Computed values

r²SCAN+rVV10 predicts that the N2H4 + clean bixbyite Y2O3(111) system (not dissociated, surface concentration 0.52E14 cm-2) has a surface deformation energy of 0.13 eV, an adsorbate preparation energy of 0.10 eV, an interaction energy of the deformed adsorbate and surface of -1.75 eV, a nonlocal dispersion contribution to the adsorption energy of -0.20 eV, a ΔZPVE upon adsorption of 0.07 eV and a highest harmonic vibrational frequency of the adsorbate of 3513 cm^-1.
r²SCAN molecular dynamics predicts that the recoil ejection of Ge from the surface of bare rutile GeO2(110) (kick along the outward normal to the Ge atom, which has 5 Ge-O bonds to the surface and lies 1.48 Å below the highest atom, 1.07 nm² cell at 0 K) (remark: not checked against measurements; from the kinematics of one elastic head-on hit from behind, so not a sputtering threshold) has an incident He ion energy Ei at which T_max reaches the recoil threshold of 77.9 eV, an incident Ne ion energy Ei at which T_max reaches the recoil threshold of 22.7 eV, an incident Ar ion energy Ei at which T_max reaches the recoil threshold of 16.8 eV, an incident Kr ion energy Ei at which T_max reaches the recoil threshold of 15.5 eV, an incident Xe ion energy Ei at which T_max reaches the recoil threshold of 16.8 eV and a min. e-beam energy for threshold recoil of 374 keV.
LAK on r²SCAN geometries gives an O atom (bonded to 3 In and 1 Zn; 3.62 Å from the defect) at an O vacancy (charge +2; the missing O was bonded to 1 In, 1 Ga and 1 Zn; nearest metals In at 2.2 Å, Ga at 2.5 Å, Zn at 2.7 Å, Zn at 2.7 Å and In at 3.5 Å) in amorphous indium gallium zinc oxide with an atomic ratio of In:Ga:Zn = 3:2:1 (remark: such values missed their lab check; a learned potential made the glass) a ¹⁷O quadrupolar coupling constant C_Q of 3.43 MHz.
DFT-r2SCAN gives an ordered alloy with Mo on 1 of 8 Ti sites in TiN (Fm-3m) (neutral Ti7MoN8 cell of symmetry Fm-3m, in tension along [100], other stresses relaxed) a σ_true at 15% tensile strain of 34.0 GPa and a σ_true at 17.5% tensile strain of 33.2 GPa.
r²SCAN+rVV10 with PBEsol's Born charges and ε∞ gives Al/Nb-substituted BaZrO3 in the perovskite structure (1 Zr-site Al and 1 Zr-site Nb per 8 f.u.) (lowest arrangement found, stress-free, space group Pm-3m, pseudocubic axes a ≤ b ≤ c, single domain at 0 K and fixed strain) (remark: not checked against measurements) a c-axis relative permittivity between −1 and +1 MV/cm of 61.0, a P_ind along c (E = 1 MV/cm) of 5.32 μC/cm2 and a volumetric capacitive energy density at 1 MV cm⁻¹ along c of 2.52 J/cm³.
r²SCAN+rVV10 gives the WSi2(110)/wz-ZnO(0001)/WSi2(110) stack in short circuit (8 cation planes thick, tetragonal WSi2 strained to fit the film, abrupt single-domain model, at the interface that the polarization points toward) (remark: not checked against measurements; the electrode is strained by up to 5.8%) a d_int (last cation plane of the film to first plane of the electrode) of 2.51 Å, an intralayer buckling of the electrode's 1st layer of 0.35 Å, a Q_Bader/A of the electrode's nearer half of -0.74 e/nm², an avg. Bader charge, outermost film O of -1.25 e and a z(outermost O) − z(outermost cations) in the film (z pointing outward) of -0.66 Å.
DFT-HSE06 gives Nb_Hf-Si_Hf in monoclinic HfO2 (P2_1/c, No. 14) (overall spin moment 2 μB when the defect charge is -1, 1 μB when it is -2, metastable arrangement when it is -2) (remark: the host also self-traps holes; such energies were too low in their lab check) a vertical PL energy, valence band hole captured by the defect at q = -2 of 4.55 eV.
rev-vdW-DF2 with spin-orbit coupling gives an AbC BcA-stacked parallel MgBr2-on-ZrSe2 heterobilayer (registry given bottom first, anions in caps, strained to a shared lattice constant a) (remark: not checked against measurements) an energy of the valence band top at the Gamma point measured from the vacuum level above of -5.553 eV, a fraction of the VBM state localized on layer 1 from the bottom of 100 %, a fraction of the VBM state localized on layer 2 from the bottom of 0.00 %, a M-point conduction-band minimum (CBM) measured from the upper-surface vacuum level of -5.229 eV, a share of the CBM partial charge density in layer 1 from the bottom of 100 % and a share of the CBM partial charge density in layer 2 from the bottom of 0.00 %.